According to HSE06 on r²SCAN geometries, an In atom (neighbours O at 2.13, 2.13, 2.18, 2.20, 2.23 and 2.37 Å; nearest metal Ga at 2.99 Å; 4.37 Å from the defect) at interstitial H (charge 0; as H on metal; nearest metals Zn at 1.7 Å, In at 2.2 Å, Ga at 2.7 Å, Ga at 3.1 Å and Ga at 3.2 Å) in InGaZnO4 in the amorphous phase (remark: a learned potential made the glass; the structure isn't a minimum in HSE06; this method's Ga and In couplings were 30 to 70% too small in two measured radicals; the isotropic part lacks core polarization; this form is never the stable one in HSE06) has a ¹¹⁵In isotropic hyperfine coupling constant of -21.9 MHz, a smallest-magnitude principal value of the ¹¹⁵In hyperfine tensor of -21.3 MHz, an intermediate-magnitude principal value of the ¹¹⁵In hyperfine tensor of -22.0 MHz and a ¹¹⁵In hyperfine interaction along the principal axis of strongest coupling of -22.2 MHz.
According to HSE06 on r²SCAN geometries, an In atom (neighbours O at 2.01, 2.07 and 2.17 Å; nearest metal Zn at 3.36 Å; 1.79 Å from the defect) with the most spin in its sphere at an O vacancy (charge +1; the missing O was bonded to 3 In; nearest metals In at 1.8 Å, In at 2.0 Å, In at 2.2 Å, In at 3.6 Å and In at 3.6 Å) in amorphous In-Zn oxide (In:Zn = 5:1) (remark: not checked against measurements; a learned potential made the glass; this method's Ga and In couplings were 30 to 70% too small in two measured radicals; the isotropic part lacks core polarization; this form is never the stable one in HSE06) has a ¹¹⁵In isotropic hyperfine coupling constant of 2742 MHz, a smallest-magnitude principal value of the ¹¹⁵In hyperfine tensor of 2648 MHz, an intermediate-magnitude principal value of the ¹¹⁵In hyperfine tensor of 2650 MHz and a ¹¹⁵In hyperfine interaction along the principal axis of strongest coupling of 2927 MHz.